fully dehydroxylated α-quartz SiO2(0001) (siloxane-terminated), band of the N-C stretch of CH2 bonded to C and N (mixed with the Si-N stretch of N bonded to two C and two Si; the 2nd highest in wavenumber of 3 such; one mode per cell) at the reacting site after the step Hf(NEtMe)4 → Hf(NEtMe)3* + NEtMe*, cell area 1.4 nm² by r²SCAN+rVV10 (remark: such values missed their lab check in r2SCAN+rVV10; the product may have lower forms; less sure, as it couples to atoms that were held) -> harm. freq. 766 cm-1